* Pd₃W in P6₃/mmc, No. 194: DFT-PBEsol B_0 252 GPa
* GaCo₇ in Fm-3m, No. 225: HSE12 (remark: doubtful: the cell isn't fully relaxed) volume 12.3 Å3/atom
* spinel CdIn2O4 in Fd-3m, +0.5% uniaxial strain along [001]: PBE0 (remark: without LO-TO splitting) ω_max(Γ) 611 1/cm
* InAg₂Au₃ in P-6m2, No. 187, shear strain of +0.75% between the [11-20] and [0001] directions: DFT-PBEsol theoretical energy band gap 0.00 eV
* monoclinic Cu2GeS3 in Cc, -0.8% uniaxial strain along [001]: PET-MAD-S 1.6 (machine-learned potential) (remark: without LO-TO splitting) ω_max(Γ) 388 1/cm
* BaGeN in R-3m: DFT-PBEsol lowest zone-center optical phonon frequency (negative if imaginary) -45.95 1/cm
* CoPdAg2In in P3m1: DFT-r2SCAN length of lattice vector a 4.287 angstrom, lattice parameter c 5.727 angstrom, mass per unit volume 9.036 g/cm3, mean nearest-neighbor separation 2.670 angstrom, minimum first-shell distance around In 2.784 angstrom, longest In–neighbour distance in the first coordination sphere 3.169 angstrom
* PtRhMo₄Nb₂ in Pmmm, No. 47: DFT-HSE06 (remark: doubtful: it includes the strain energy of another functional's geometry) formation energy from the elements -0.13 eV atom⁻¹